## CIN (Pmmn)
HSE06+D3 results
lattice constant a: 4.519 Å
cell parameter along the b axis: 6.546 Å
lattice constant c: 5.877 Å
density ρ: 2.921 g/cm3
average nearest-neighbor distance: 1.438 Å

## TaHfTeSSe₂ (C2/m)
TM results
density of states within about 0.4 eV of the Fermi energy: 0.396 states/eV per atom

## WTiO₅ (Cm)
PET-OMat-S (machine-learned potential) results
cell volume per atom: 13.6 Å^3/atom

## AgCu4Sn (F-43m)
rMS-RPBEl results
cell volume per atom: 14.2 Å^3/atom

## AlMnRuZr (F4̄3m), +1.6% strain along the [001] axis, no transverse cell relaxation
PBEsol results
average nearest-neighbor distance: 2.691 Å
d_min(Al–first shell): 2.691 Å
d_max from Al to its first coordination shell: 2.691 Å

## ZnRu₂Mn (R3̄m)
MACE-MPA-0 (machine-learned potential) results
arithmetic mean of the Voigt and Reuss shear moduli: 87.93 GPa
Young's modulus E in the Hill approximation: 231.7 GPa
maximum zone-centre vibrational frequency of the computational cell: 242.5 cm⁻¹
ν (Hill average): 0.317
aggregate compressional wave velocity VP: 5.751 km s⁻¹
transverse elastic wave velocity in the polycrystal: 2.974 km s⁻¹

## CdCu₂GeS₂Te₂ (C2)
r2SCAN results
energy relative to the Fmm2 ordering: 16.57 meV/atom

## Y₄Eu₄Ba (I4/mmm)
PBEsol+U+SOC results
density of states within about 0.2 eV of the Fermi energy: 1.441 states/eV per atom
maximum site-projected spin moment: 6.801 μB
magnitude of the largest atomic orbital magnetic moment: 0.049 μB

## Sn₂Ca₄S₃O₅ (Pm), under biaxial strain of +1% in the (001) plane, other dimensions fixed
WC results
CBM effective mass: 0.31 m₀

## ScCr2AlO6 (R3)
PBEsol+U results
remark: doubtful
harmonic average of the effective mass of holes over crystal directions: 3.096 m₀

## TiNiCu4Al2 (Pmmm), -2% biaxial strain in the (010) plane
HSE06 results
density of states within about 0.2 eV of the Fermi energy: 0.407 states/eV per atom

## α-elemental chromium
r²SCAN+rVV10 results
density of states within about 0.2 eV of the Fermi energy: 0.609 states/eV per atom
avg. Fermi velocity vF: 5.691 10⁵ m/s